Calculated properties

We ran DFT (r2SCAN) on LiO₃Pa in Cmcm and found that its magnetic moment is 0.0 μ_B/atom.